crystal & symmetry & system & theory & remark & hole mass (harmonic mean over directions) [m_e] \\
\hline
tetragonal aluminum tantalate & P$\bar{4}$m2, No. 115 & - & rev-vdW-DF2 & doubtful & 1.019 \\
orthorhombic Pb$_2$TiZrO$_6$ & Amm2, No. 38 & - & PBEsol & - & 0.537 \\
Mg3ZnO4 & Pm-3m & - & r2SCAN & doubtful & 0.747 \\
orthorhombic BaPbHf$_2$O$_6$ & Amm2, No. 38 & - & PBEsol & - & 0.776 \\
rhombohedral Li$_5$F$_3$Cl$_2$ & R$\bar{3}$m, No. 166 & under an applied pressure of 3 GPa & PBEsol & - & 0.810 \\
Al$_6$Se$_5$S & - & free-standing 2D crystal & SCAN & doubtful & 2.529 \\
trigonal CaGaSiH & P3m1, No. 156 & - & r2SCAN & - & 0.392 \\
tetragonal K$_2$TaNbO$_6$ & P4mm, No. 99 & (001) plane strained biaxially by -2% & r2SCAN & doubtful & 1.488 \\
cubic double perovskite Cs₂NaBiI₆ & - & - & PBE & doubtful & 1.063 \\
cubic Mg$_3$CdO$_4$ & Pm$\bar{3}$m, No. 221 & - & BLYP & doubtful & 0.697 \\
tetragonal YSbO$_4$ & I4$_1$/amd, No. 141 & - & PBEsol & doubtful & 1.734 \\
monoclinic InGa$_2$P$_3$ & Cm, No. 8 & +2.25% uniaxial strain parallel to [100] & PBE & - & 0.241 \\